With transition-state theory on HSE06-D3(BJ)//r2SCAN+rVV10, we obtain for the reaction Ge2H6(g) → Ge2H5* + H* (dissociative adsorption) at neighbouring atoms of two dimers in one row (bare Ge and bare Ge) on clean Ge(001)-2×1 (2.56 nm² cell) (remark: r2SCAN+rVV10 missed its lab check on barriers) a common logarithm of the barrier-crossing frequency per free site, in s⁻¹, from the gas at 1 Torr and 300 °C of 2.3, a common logarithm of the barrier-crossing frequency per free site, in s⁻¹, from the gas at 1 Torr and 400 °C of 2.0, a common logarithm of the barrier-crossing frequency per free site, in s⁻¹, from the gas at 1 Torr and 500 °C of 1.9, a log10 of the rate constant in s⁻¹ from the adsorbed state at 300 °C of 6.6, a log10 of the rate constant in s⁻¹ from the adsorbed state at 400 °C of 7.4 and a log10 of the rate constant in s⁻¹ from the adsorbed state at 500 °C of 7.9.
With transition-state theory on ωB97M-V//r2SCAN+rVV10 with a CCSD(T) cluster correction, we obtain for the reaction O-H* + GaMe3 → O-GaMe2* + CH4 (first ligand exchange) on α-cristobalite SiO2(101) terminated by 4.9 non-geminal single silanol groups per nm² (in-plane supercell area 1.63 nm²) (remark: r2SCAN+rVV10 missed its lab check on barriers) a common logarithm of the barrier-crossing frequency per free site, in s⁻¹, from the gas at 1 Torr and 100 °C of -0.8, a common logarithm of the barrier-crossing frequency per free site, in s⁻¹, from the gas at 1 Torr and 200 °C of -0.6, a common logarithm of the barrier-crossing frequency per free site, in s⁻¹, from the gas at 1 Torr and 300 °C of -0.3, a common logarithm of the barrier-crossing frequency per free site, in s⁻¹, from the gas at 1 Torr and 400 °C of -0.2, a log10 of the rate constant in s⁻¹ from the adsorbed state at 100 °C of 1.9 and a log10 of the rate constant in s⁻¹ from the adsorbed state at 200 °C of 4.3.
With transition-state theory on r2SCAN+rVV10, we obtain for the reaction H2O → OH* + H* (dissociative adsorption) on bare Rh(111) facet (in-plane supercell area 0.99 nm²) (remark: this method missed its lab check on barriers; r2SCAN+rVV10's magnetism here may be an artefact) a common logarithm of the barrier-crossing frequency per free site, in s⁻¹, from the gas at 1 Torr and 100 °C of 0.0, a common logarithm of the barrier-crossing frequency per free site, in s⁻¹, from the gas at 1 Torr and 200 °C of 0.6, a common logarithm of the barrier-crossing frequency per free site, in s⁻¹, from the gas at 1 Torr and 300 °C of 1.0, a common logarithm of the barrier-crossing frequency per free site, in s⁻¹, from the gas at 1 Torr and 400 °C of 1.3, a log10 of the rate constant in s⁻¹ from the adsorbed state at 100 °C of 1.9 and a log10 of the rate constant in s⁻¹ from the adsorbed state at 200 °C of 4.1.
With transition-state theory on RPBE//r2SCAN+rVV10, we obtain for the reaction H(g) + Cl* → HCl(g) (abstraction by a radical) at a surface Si atom that is rebonded to a step on Si(001)-(2×1)-Cl surface with SB steps (rebonded) (in-plane supercell area 4.73 nm²) (remark: r2SCAN+rVV10 missed its lab check on barriers) a common logarithm of the barrier-crossing frequency per free site, in s⁻¹, from the gas at 1 Torr and 400 °C of 3.9, a common logarithm of the barrier-crossing frequency per free site, in s⁻¹, from the gas at 1 Torr and 600 °C of 4.4, a common logarithm of the barrier-crossing frequency per free site, in s⁻¹, from the gas at 1 Torr and 800 °C of 4.7 and a common logarithm of the barrier-crossing frequency per free site, in s⁻¹, from the gas at 1 Torr and 1000 °C of 4.9.